DFT results

| crystal | symmetry | case | method | phonon frequency below which 50% of the heat is carried [cm⁻¹] | phonon frequency below which 90% of the heat is carried [cm⁻¹] |
|---|---|---|---|---|---|
| Ni2WSe4 | I-42m | 600 K | r2SCAN+rVV10 | 40 | 98 |
| TlRe3Se4Cl2 | P-1 | 300 K | r2SCAN+rVV10 | 21 | 146 |
| AgBO2 | I-42d | 600 K | r²SCAN | 96 | 540 |
| MgMn(SeO4)2 | I-4m2 | 300 K | r2SCAN+U | 81 | 266 |
| ordered CuBSe0.5S1.5 | C2 | 300 K | r²SCAN | 48 | 87 |
| RbEu(SO4)2 | C2/c | 300 K | r²SCAN | 42 | 154 |
| Y3RhO6 | R-3 | at 600 K | r²SCAN | 64 | 177 |
| Dy(SeO3)Cl | Pnma | 600 K | r²SCAN | 44 | 175 |
| Nb2NiSe2S4 | C2/m | at 600 K | r2SCAN+rVV10 | 55 | 138 |
| cubic SrF2 | Fm-3m | at 300 K | r²SCAN | 77 | 226 |
| K3SmGa3B12S12I | P6322 | 300 K | r²SCAN | 46 | 190 |
| SrCa8As6 | R-3 | 300 K | r2SCAN+rVV10 | 42 | 108 |
| Hf2ZrN4 | Cmcm | at 300 K | r²SCAN | 97 | 231 |
| ilmenite-type NaMgCl3 | - | 300 K | r²SCAN | 49 | 141 |
| Y2O2(O2) | C2/m | 300 K | r²SCAN | 90 | 203 |
| YO(NO3) | Pcca | at 300 K | r2SCAN+rVV10 | 95 | 472 |
| Ni2PdTiO6 | R3 | at 300 K | r2SCAN+U | 79 | 175 |
| ZnCo2F6 | P-31m | 300 K | r2SCAN+U | 76 | 197 |
| MgB4 | Pnma | at 600 K | r²SCAN | 195 | 557 |
| spinel CoRh2O4 | - | 300 K | r2SCAN+U | 90 | 195 |
| YPSe3S | P-1 | 300 K | r2SCAN+rVV10 | 31 | 101 |
| MoO3 | P63 | 300 K | r²SCAN | 74 | 170 |
| Sr2CuO2Br2 | I4/mmm | 600 K | r2SCAN+rVV10 | 67 | 229 |
| CoAl2Cr3S8 | R3m | 300 K | r²SCAN | 60 | 138 |
| Cd2Sn2Sb3As | C2 | at 300 K | r2SCAN+rVV10 | 24 | 69 |
| HgIn4As4Se | R3m | 600 K | r2SCAN+rVV10 | 52 | 106 |
| CuCrHfS4 | Imma | 600 K | r²SCAN | 38 | 129 |
| CaBi2SnO8 | Cmmm | 300 K | r²SCAN | 62 | 154 |
| V8N | P42/mnm | 600 K | r²SCAN | 141 | 226 |
| CaGe4O9 | C2 | 300 K | r²SCAN | 72 | 287 |
| Ba3Ge6O12N2 | P-3 | at 600 K | r²SCAN | 41 | 294 |
| Ba3VS5 | Pnma | 300 K | r2SCAN+rVV10 | 32 | 89 |